Task: estimate the PET-MAD-S 1.6 (machine-learned potential) result for ZrSi5N8 [Pm] (remark: without LO-TO splitting).
Answer: highest zone-center phonon frequency 1130 cm⁻¹

Q: What does PET-MAD-S 1.6 (machine-learned potential) give for WO3 (tungstic oxide) [P4/nmm]?
A: The lowest optical phonon at the zone centre (negative if imaginary) is -120.6 cm⁻¹.

Task: estimate the DFT (PBE) result for Ba2SnTiO6 [P4/mmm] (+3% uniaxial strain along [100]).
Answer: lattice constant c 8.139 Å, density 6.317 g/cm³, mean distance to the nearest neighbour 2.192 Å, shortest distance from Ti to its first shell of neighbours 1.955 Å, longest distance from Ti to its first shell of neighbours 2.121 Å and mean transverse strain -0.716 %

Q: What does r2SCAN meta-GGA give for TiTa2NbC4 [Cmmm] (-1.6% biaxial strain in the (001) plane)?
A: The density of states within about 0.2 eV of the Fermi level is 0.306 states/eV per atom.

Q: What does GFN1-xTB (tight binding) give for CuAu-ordered Ga2PAs (under biaxial strain of -3% in the (001) plane)?
A: The lowest optical phonon at the zone centre (negative if imaginary) is 69.28 cm⁻¹.

Q: What does MACE-MPA-0+D3(BJ) (machine-learned potential) give for Sc2GaAl3N6 [Cm]?
A: The bulk modulus is 165 GPa.

Task: estimate the DFT (PBEsol) result for MoNi2Sn [Fm-3m] (+1.5% biaxial strain parallel to (001), zero out-of-plane strain).
Answer: net magnetic moment 0.3 μB per atom

Task: estimate the MACE-MPA-0 (machine-learned potential) result for Co4GeSi3 [R3] (under biaxial strain of -3.6% in the (10-10) plane).
Answer: volume 11 Å³ per atom

Q: What does DFT (PBE) give for RbZnScN2 [P-4m2]?
A: The volume is 19 Å³ per atom.

Q: What does PET-OMat-S+D3(BJ) (machine-learned potential) give for TaNb2N3 [Cm]?
A: The shear modulus (Hill average) is 225.4 GPa, the Young's modulus (Hill average) is 554.5 GPa, the Poisson's ratio (Hill average) is 0.230, the longitudinal speed of sound in a polycrystal is 7.843 km/s, the transverse speed of sound in a polycrystal is 4.645 km/s and the elastic Debye temperature is 692.4 K.

Task: estimate the PET-OMAD-S (machine-learned potential) result for FeNi2O4 [Fd-3m] (under biaxial strain of -0.8% in the (001) plane).
Answer: volume 9 Å³ per atom

Task: estimate the DFT (PBEsol) result for MnNi3N [P4/mmm].
Answer: density of states within about 0.2 eV of the Fermi level 0.989 states/eV per atom, spin polarisation near the Fermi level -11.82 % and largest spin moment on one atom 2.633 μB

Q: What does SevenNet-0 (machine-learned potential) give for Rh2NiCu2Al5 [C2/m]?
A: The shear modulus (Hill average) is 32.47 GPa and the Young's modulus (Hill average) is 90.05 GPa.

Q: What does DFT (PBEsol) give for Si7Ge3Sn4 [R3m] (under biaxial strain of +3% in the (10-10) plane)?
A: The volume is 25 Å³ per atom.

Task: estimate the revTPSS result for WMoSi4 [C2/m] (applied [001]–[010] shear of +4.5%).
Answer: density of states within about 0.2 eV of the Fermi level 0.080 states/eV per atom

Q: What does SCAN give for PdSe (palladium monoselenide) [F-43m] (remark: doubtful: it includes the strain energy of another functional's geometry)?
A: The energy relative to the P42/m structure is 285.6 meV/atom.